| compound | symmetry | system | method | remark | directional harmonic mean hole mass ⟨1/mh*⟩⁻¹ [m0] |
|---|---|---|---|---|---|
| Ga7N2P5 | No. 119 | +2.25% uniaxial strain along [001], other dimensions held | DFT-PBEsol | doubtful: the gap is so narrow that the bands may be inverted | 0.124 |